PtTe (R-3m, #166), S substituting for Te, sublattice concentration 1/14
functional: HSE06+D3(BJ)
substitutional energy: 0.35 eV

Han purple (BaCuSi<sub>2</sub>O<sub>6</sub>) (I4/mmm, #139), neutral Cu-on-Si antisite, 40-atom supercell, elemental reference states
functional: hybrid DFT (HSE06)
remark: doubtful: it includes the strain energy of another functional's geometry
formation energy E<sub>f</sub>: 9.94 eV

Sc<sub>2</sub>Mn<sub>3</sub>Zn<sub>2</sub>Cd<sub>2</sub> (Fmm2, #42)
functional: SevenNet-0 (machine-learned potential)
E<sub>form</sub>: -0.13 eV per atom

Ir<sub>6</sub>Al<sub>2</sub>B (Fm-3m, #225), (111) face, 13.6-Å-thick slab
functional: hybrid DFT (HSE06)
remark: doubtful: it includes the strain energy of another functional's geometry
surface energy: 2.52 J/m2

Hf<sub>7</sub>TiC<sub>6</sub>N<sub>2</sub> (Cm, #8), B substituting for N (site 2 of 2), sublattice concentration 1/4
functional: DFT (r2SCAN)
cell parameter a: 21.29 angstrom
b-axis length: 3.254 angstrom
c: 5.634 angstrom
⟨d⟩ from the doped site to its 6 NNs: 2.327 angstrom
lattice volume change on a per-atom basis: 0.980 %

Cd3Zn4Se7 (R3), In substituting for Cd, 1 in 6
functional: DFT-LDA
remark: doubtful: it includes the strain energy of another functional's geometry
substitutional energy: 0.96 eV

Pd<sub>3</sub>In (P6<sub>3</sub>/mmc, #194)
functional: MACE-MPA-0 (machine-learned potential)
wavenumber of the lowest-lying optical phonon at the Brillouin zone centre (negative if imaginary): 53.69 cm^-1

Ir<sub>3</sub>InAl<sub>2</sub> (P4/mmm, #123), (110) face, 6.3-Å-thick slab
functional: DFT (r2SCAN)
work function Φ: 4.90 eV

Sr<sub>2</sub>Rh<sub>4</sub>AgSn<sub>3</sub> (P-4m2, #115), neutral missing Rh atom (site 1 of 3), supercell size: 30 atoms
functional: DFT (r2SCAN)
density of electronic states g(E) within roughly 0.4 eV on either side of the Fermi level: 0.496 states/eV per atom

MnCo<sub>2</sub> (Cmcm, #63)
functional: PET-OMat-S (machine-learned potential)
remark: without LO-TO splitting
highest phonon wavenumber at q = 0 (without LO–TO splitting): 281 cm^-1

MgVN<sub>2</sub> (R-3m, #166)
functional: SevenNet-0 (machine-learned potential)
wavenumber of the lowest-lying optical phonon at the Brillouin zone centre (negative if imaginary): -221.1 cm^-1

Hf<sub>2</sub>RuZn (P4/mmm, #123), (110) face, 11.4-Å-thick slab
functional: r²SCAN+SOC
computed band gap E<sub>g</sub>: 0.00 eV

BaBi5 (Immm), (100) surface, 7.6 Å film
functional: SevenNet-0 (machine-learned potential)
remark: doubtful: the cell's symmetry or starting geometry may have kept it from a lower structure
surface energy: 0.17 J/m2

MgPb<sub>7</sub>Se<sub>8</sub> (C2/m, #12), Sb substituting for Se (site 4 of 4), x_Sb = 12.5%
functional: DFT (r2SCAN)
cell parameter a: 28.48 angstrom
b-axis length: 4.290 angstrom
c: 7.551 angstrom
⟨d⟩ from the doped site to its 6 NNs: 3.077 angstrom
lattice volume change on a per-atom basis: 1.067 %

MgCu<sub>5</sub>, (110)-oriented film, film thickness ~10 Å, {311}-oriented with respect to the parent cubic axes, Pd in place of the outermost Cu
functional: hybrid DFT (HSE06)
remark: doubtful
density of electronic states g(E) within roughly 0.2 eV on either side of the Fermi level: 0.263 states/eV per atom

RuIr (P-3m1, #164)
functional: PET-OMAD-S (machine-learned potential)
cell volume per atom: 13.7 Å³ per atom

ordered ScAs<sub>0.5</sub>Sb<sub>0.5</sub> (R-3m, #166)
functional: hybrid DFT (HSE06)
density of electronic states g(E) within roughly 0.2 eV on either side of the Fermi level: 0.117 states/eV per atom

V<sub>3</sub>Mo<sub>3</sub>B<sub>4</sub> (C2, #5), Mn substituting for vanadium (12-fold site), sublattice concentration 1/9
functional: hybrid DFT (HSE06)
density of electronic states g(E) within roughly 0.4 eV on either side of the Fermi level: 0.256 states/eV per atom
spin polarisation near the Fermi level: 16.10 %
net μ<sub>spin</sub> per cell: 4.746 μB
highest spin magnetic moment among all atomic sites: 3.481 μB

Ni<sub>2</sub>GaS<sub>3</sub> (Cc, #9), (010) face, 10.8-Å-thick slab
functional: HISS
remark: doubtful: it includes the strain energy of another functional's geometry
surface energy: 0.42 J/m2

RhCo<sub>5</sub>Ni<sub>2</sub> (Pmmn, #59), (100) face, 8.1-Å-thick slab
functional: hybrid DFT (HSE06)
computed band gap E<sub>g</sub>: 0.00 eV

HfPd2Ag (P4/mmm), neutral Ag vacancy, 32-atom cell, from the pure elements
functional: vdW-DF3-opt2
remark: doubtful: it includes the strain energy of another functional's geometry
formation energy E<sub>f</sub>: 1.18 eV

MoPtNi<sub>4</sub> (F-43m, #216), Co substituting for Ni, sublattice concentration 1/16
functional: DFT-LDA
density of electronic states g(E) within roughly 0.4 eV on either side of the Fermi level: 0.999 states/eV per atom

Zr<sub>3</sub>Au<sub>2</sub>In (P4/mmm, #123), W substituting for Zr (next to 4 Au, 4 In and 4 Zr), sublattice concentration 1/12
functional: DFT (r2SCAN)
density of electronic states g(E) within roughly 0.4 eV on either side of the Fermi level: 0.831 states/eV per atom

CsO<sub>3</sub>Br (R3m, #160), (11-20) face, 9.7-Å-thick slab
functional: DFT (PBEsol)
E<sub>vac</sub> − E<sub>CBM</sub>: 2.42 eV

PdNi<sub>2</sub>Sn (P4/mmm, #123), Zn substituting for Pd, sublattice concentration 1/8
functional: hybrid DFT (HSE06)
remark: doubtful: it includes the strain energy of another functional's geometry
substitutional energy: 0.21 eV

Rb<sub>4</sub>IrO<sub>4</sub> (I4/m, #87), neutral missing O atom, supercell size: 36 atoms
functional: HSEsol
remark: not the ground state
computed E<sub>LUMO</sub> − E<sub>HOMO</sub>: 0.369 eV
net μ<sub>spin</sub> per cell: 8 μB
highest spin magnetic moment among all atomic sites: 1.424 μB

Pt<sub>4</sub>CuAl<sub>7</sub> (R3m, #160), neutral Cu-on-Al antisite (site 1 of 7), supercell size: 48 atoms
functional: DFT (PBEsol)
density of electronic states g(E) within roughly 0.4 eV on either side of the Fermi level: 0.390 states/eV per atom

Co<sub>3</sub>Ni<sub>3</sub>Cu<sub>4</sub> (P3m1, #156), Ir substituting for Co (next to 9 Co and 3 Cu), x_Ir = 16.7%
functional: OFR2
density of electronic states g(E) within roughly 0.4 eV on either side of the Fermi level: 0.861 states/eV per atom
spin polarisation near the Fermi level: -42.29 %
net μ<sub>spin</sub> per cell: 11.86 μB
highest spin magnetic moment among all atomic sites: 1.814 μB

TaFe2Al (P4/mmm), neutral Ta vacancy, 32-atom cell, from the pure elements
functional: hybrid DFT (HSE06)
remark: doubtful: it includes the strain energy of another functional's geometry
formation energy E<sub>f</sub>: 5.93 eV

LaB2C (R-3m), neutral La vacancy (3-fold site), 48-atom cell
functional: DFT (r2SCAN)
density of electronic states g(E) within roughly 0.4 eV on either side of the Fermi level: 0.282 states/eV per atom

In<sub>4</sub>Al<sub>4</sub>N<sub>2</sub>AsP<sub>5</sub> (Imm2, #44)
functional: DFT (r2SCAN)
E<sub>form</sub>: -0.46 eV per atom

Ti<sub>4</sub>IrCu (P4/mmm, #123), (110) face, 4.2-Å-thick slab
functional: hybrid DFT (HSE06)
remark: doubtful: it includes the strain energy of another functional's geometry
surface energy: 2.20 J/m2